{"formula": "CCHCCC on the mixed aluminum/ruthenium-terminated RuAl (110) surface", "xc": "rev-vdW-DF2", "shortest bond from adsorbate C to surface Ru [Å]": 1.87, "shortest bond from adsorbate C to surface Al [Å]": 2.15, "longest C-C bond length within the adsorbate [Å]": 1.42, "C-H bond length within the adsorbate [Å]": 1.09}
{"formula": "CO adsorbed on bare RuO2(110)", "case": "coverage 0.85 per nm², intact", "xc": "vdW-DF2", "shortest bond from adsorbate C to surface Ru [Å]": 1.96}